Calculated properties

K2HCl (R-3m) by DFT (r2SCAN) => calculated E_g^dir 4.597 eV
PbSnS2 (Amm2), (010) surface, 10.2 Å film by DFT (r2SCAN) => mean nearest-neighbour distance 2.585 Å, film thickness (nucleus to nucleus) 8.204 Å, minimum atomic pair distance r_min 2.417 Å
Sc2Se2Te, As substituting for Te in a sheet, 1 in 7 by DFT (PBEsol) => a-axis lattice constant 3.902 Å, z_max − z_min of the atomic positions 6.576 Å, doped-site bond distance d_avg, averaged over the 6 nearest neighbours 2.821 Å, ΔA_atom/A_atom -1.830 %
W2Mo2Te3SSe4 (Pm) by r2SCAN+D3(BJ) => average nearest-neighbor distance around S (CN = 3) 2.419 Å, average nearest-neighbor distance around Te (CN = 3) 2.712 Å
ordered Si₀.₂₅Ge₀.₇₅O₂ (P3) by WC (remark: doubtful: it includes the strain energy of another functional's geometry) => energy relative to the composition-weighted average of SiO₂ and GeO₂ in their P6322 forms 6.793 meV per atom
Fe₃Re (P6₃/mmc), titanium dopant on a rhenium site, 25% Ti by DFT (PBEsol) => density of states N(E) averaged over approximately E_F ± 0.4 eV 1.221 states/eV per atom, degree of spin polarisation around E_F -15.89 %, net magnetic moment of the simulation cell (spin only) 4.408 μ_B, maximum spin magnetic moment on a single atom 0.533 μ_B
ordered W₀.₆Mo₀.₄(010) (Fmmm), 4.5 Å film by PW91 (remark: doubtful: it includes the strain energy of another functional's geometry) => surface energy σ 2.89 J m-2
ordered W₀.₅Mo₀.₅N (P6₃/mmc), neutral nitrogen monovacancy, 32-atom cell by DFT (PBEsol) => density of states N(E) averaged over approximately E_F ± 0.4 eV 0.387 states/eV per atom
RuRhCo2 (P4/mmm), (110) surface, 7.4 Å film by DFT (PBE) => mean nearest-neighbour distance 2.501 Å, film thickness (nucleus to nucleus) 5.620 Å, minimum atomic pair distance r_min 2.486 Å
HgPbS2 (P4/mmm) by DFT (PBEsol) => V/N 23.0 Å³ per atom
CaCuP (P63/mmc), neutral Cu-on-P antisite, 24-atom cell, from the pure elements by PET-MAD-S 1.6 (machine-learned potential) => formation energy 3.43 eV
GaSr₆N₅ (P6₃/mcm) by DFT (PBEsol) (remark: doubtful: it includes the strain energy of another functional's geometry) => enthalpy of formation -0.71 eV/atom
ordered CdSe₀.₂₅Te₀.₇₅ (Pmm2), chlorine dopant on a selenium site, 1 in 4 by DFT (r2SCAN) => calculated largest eigenvalue gap in the neighborhood of the Fermi level 0.903 eV, calculated ε(lowest unoccupied) − ε(highest occupied) 0.000 eV
PbAl₂GeI₂, indium dopant on a germanium site in a sheet, 1 in 4 by MACE-MPA-0 (machine-learned potential) => substitutional energy -0.03 eV
Ru2ClBr5 (Amm2), S substituting for Br (site 3 of 3), 5% S by PBE+D3(BJ) => a-axis lattice constant 5.802 Å, cell length b 11.05 Å, lattice constant c 6.299 Å, doped-site bond distance d_avg, averaged over the 2 nearest neighbours 2.209 Å, volumetric strain based on volume per atom -0.555 %
BiSbSeTe₂ (P2₁/m), 2D slab, 2 layers by r2SCAN+rVV10 => conduction-band effective mass 0.10 m₀